First-principles data

Ti₃CN [C2/m, monoclinic], (131)-oriented surface by DFT-r2SCAN -> surface energy γ 1.99 J/m²
NiSO₄ [Cmcm, orthorhombic], (221)-oriented surface by DFT-r2SCAN -> surface energy γ 0.82 J/m²
CaNb₂O₄ [Pbcm, orthorhombic], (010)-oriented surface by DFT-r2SCAN -> surface energy γ 1.36 J/m²
TiSe₇ [P2₁/m, monoclinic], (100)-oriented surface by r2SCAN+D4 -> surface energy γ 0.12 J/m²
CuBe₂BS₄ [Pnma, orthorhombic], (001)-oriented surface by r2SCAN+rVV10 -> surface energy γ 0.60 J/m²
(BF₃)(SOClF)(CF₄)₂ [P1, triclinic], (102)-oriented surface by r2SCAN+D4 -> surface energy γ 0.07 J/m²
Be₁₀O₇N₂ [P3m1, trigonal], (112̄1)-oriented surface by DFT-r2SCAN -> surface energy γ 1.87 J/m²
YBiO₄ [P2/c, monoclinic], (110)-oriented surface by DFT-r2SCAN -> surface energy γ 1.02 J/m²
MoGeSi [P3₂12, trigonal], (101̄1)-oriented surface by DFT-r2SCAN (remark: may be polar) -> surface energy γ 1.71 J/m²
ZnAl₂SiN₄ [Pmc2₁, orthorhombic], (102)-oriented surface by DFT-r2SCAN -> surface energy γ 2.88 J/m²
InAl₄BiSb₄ [R3m, rhombohedral], (112̄0)-oriented surface by r2SCAN+rVV10 -> surface energy γ 0.66 J/m²
chalcopyrite ZnSnP₂ [I4̄2d, tetragonal], (211)-oriented surface by DFT-r2SCAN -> surface energy γ 0.85 J/m²
Cd₃Zn₅Br₁₆ [C2, monoclinic], (011)-oriented surface by r2SCAN+rVV10 -> surface energy γ 0.22 J/m²
Cs₄TlZr₇Ti₄Nb₇O₄₂ [P1, triclinic], (100)-oriented surface by DFT-r2SCAN -> surface energy γ 0.26 J/m²
Sr₂GaNbO₆ [Fm3̄m, cubic], (311)-oriented surface by DFT-r2SCAN (remark: may be polar) -> surface energy γ 2.07 J/m²
NaThS2 [R-3m], (10-14) surface by r2SCAN+rVV10 -> surface energy γ 0.63 J/m²
CoFe2N3 [Imm2], (031) surface by DFT-r2SCAN -> surface energy γ 1.31 J/m²
CsTlCu2Ge2Se6 [P4cc], (100) surface by DFT-r2SCAN -> surface energy γ 0.13 J/m²
rock-salt CrN [Fm-3m], (211) surface by DFT-r2SCAN -> surface energy γ 2.65 J/m²
Fe₂Se₃S [P2₁, monoclinic], (010)-oriented surface, spin-paired calculation by r2SCAN+rVV10 -> surface energy γ 1.23 J/m²
Zn2WO4 [C2/c], (24-1) surface by r2SCAN+U -> surface energy γ 0.39 J/m²
Be₂PdSe₂S [P4̄m2, tetragonal], (116)-oriented surface by DFT-r2SCAN -> surface energy γ 0.63 J/m²
Sr6CoAl2Ta3O18 [Immm], (001) surface, no spin by r2SCAN+rVV10 -> surface energy γ 1.65 J/m²
BaCuGe [P6₃/mmc, hexagonal], (112̄4)-oriented surface by DFT-PBEsol -> surface energy γ 0.76 J/m²
Sc₂GaN₃ [Cmc2₁, orthorhombic], (100)-oriented surface by DFT-r2SCAN -> surface energy γ 1.65 J/m²
MgHf₃S₆ [I4₁/amd, tetragonal], (001)-oriented surface by r2SCAN+rVV10 -> surface energy γ 0.56 J/m²
AgMgBeAlTe₄ [I4̄, tetragonal], (110)-oriented surface by DFT-r2SCAN -> surface energy γ 0.37 J/m²
HfIrAs [Pnma, orthorhombic], (100)-oriented surface by r2SCAN+rVV10 -> surface energy γ 1.78 J/m²
CoNi₂Ga₇ [I4/mmm, tetragonal], (321)-oriented surface, spin-paired calculation by DFT-r2SCAN -> surface energy γ 1.24 J/m²
K₂SnCl₂F₂ [Pnma, orthorhombic], (010)-oriented surface by r2SCAN+rVV10 -> surface energy γ 0.18 J/m²
ScGa₃S₆ [P3̄1c, trigonal], (101̄0)-oriented surface by DFT-r2SCAN -> surface energy γ 0.39 J/m²
Ga₂Ge₂S₇ [Cmc2₁, orthorhombic], (110)-oriented surface by DFT-r2SCAN -> surface energy γ 0.18 J/m²